Calculated properties

rev-vdW-DF2//r2SCAN+rVV10 gives NH3 on bare h-La2O3(0001) (0.83 intact molecules per nm²) an adsorbate binding energy Eb (more negative = stronger binding) of -0.62 eV.
ωB97M-V//r2SCAN+rVV10 gives SiH(NMe2)3 adsorbed on dried amorphous SiO2, with strained, exposed Si and 1.4 free OH per nm² (0.69 intact molecules per nm²) (remark: the same calculation in r2SCAN+rVV10 missed its lab check; one small patch, and a learned potential made the glass; the surface is metastable, as it has a lower form; at best metastable, as a reacted form is lower in r2SCAN+rVV10) an adsorbate binding energy Eb (more negative = stronger binding) of -1.84 eV.
r2SCAN+rVV10//rev-vdW-DF2 gives Zn(C2H5)2 adsorbed on Ni(111) (remark: the same calculation in rev-vdW-DF2 missed its lab check; some starts fell apart, so it may be short-lived) an adsorption energy ΔE_ads (exothermic negative) of -1.48 eV and an energy of formation from Zn(s), CH4(g) and H2(g) of 2.74 eV.
r2SCAN+rVV10//rev-vdW-DF2 gives Ru(tmm)(CO)3 adsorbed on Ru/Si-terminated CsCl-type RuSi(110) (tmm: trimethylenemethane) (remark: the same calculation in rev-vdW-DF2 missed its lab check) an adsorption energy ΔE_ads (exothermic negative) of -0.62 eV and a formation energy (reference phases: Ru(s), CH4(g), H2O(g), H2(g)) of 10.92 eV.
rev-vdW-DF2//r2SCAN+rVV10 gives HCHO on am-HfO2 with a surface OH concentration of 6.7×10¹⁴ cm⁻² (0.84 intact molecules per nm²) (remark: not checked against measurements; one small patch, and a learned potential made the glass; at best metastable, as a reacted form is lower in r2SCAN+rVV10; a bond of the surface opens) an adsorbate binding energy Eb (more negative = stronger binding) of -0.80 eV.
HSE06-D3//r2SCAN+rVV10 gives C2H5-adsorbed hydroxylated α-Al2O3 (0001) surface, 15.3 bridging OH groups/nm² (0.73 intact molecules per nm²) (remark: not checked against measurements) an adsorbate binding energy Eb (more negative = stronger binding) of -0.33 eV.
r2SCAN+rVV10 gives InCl3-adsorbed hydroxylated bixbyite In2O3 (111) surface, 3.4 bridging OH groups/nm² (0.56 intact molecules per nm²) (remark: not checked against measurements; counts from the monomer, though the vapour can be largely dimers) an adsorbate binding energy Eb (more negative = stronger binding) of -2.83 eV.
CCSD(T)-corrected RPA+rSE//r2SCAN+rVV10 predicts that SiCl4 at the CH3-terminated Si(111) surface, one CH3 per topmost Si (0.87 intact molecules per nm²) (remark: not checked against measurements) has an adsorbate binding energy Eb (more negative = stronger binding) of -0.29 eV.
optB88-vdW//rev-vdW-DF2 gives c-CH(CH3)CH2CH2CH2CH2/Rh(211) (remark: the same calculation in rev-vdW-DF2 missed its lab check) an adsorption energy ΔE_ads (exothermic negative) of -0.95 eV and a formation energy relative to CH4(g) and H2(g) of 3.08 eV.
ωB97M-V//r2SCAN+rVV10 predicts that HNEtMe adsorbed on β-Si3N4(0001) with 6.0 NH2 and 6.0 NH per nm² (0.67 intact molecules per nm²) (remark: not checked against measurements) has an adsorbate binding energy Eb (more negative = stronger binding) of -0.44 eV.
RPBE-D3//r2SCAN+rVV10 predicts that AlCl3 adsorbed on fluorinated bixbyite Y2O3(111), with 3.1 bridging F per nm² (coverage 0.52 per nm², intact) (remark: not checked against measurements; counts from the monomer, though the vapour can be largely dimers) has an adsorbate binding energy Eb (more negative = stronger binding) of -2.97 eV.
rev-vdW-DF2 predicts that atomic I adsorbed on Si-terminated CoSi2(111) precovered with 16.1 Si per nm² (supercell area of 1.12 nm²) (remark: this method missed its lab check on clean surfaces) has an adsorption energy ΔE_ads (exothermic negative) of -2.55 eV and a change in E_ads with respect to the pristine surface (positive = less strongly bound) of -0.03 eV.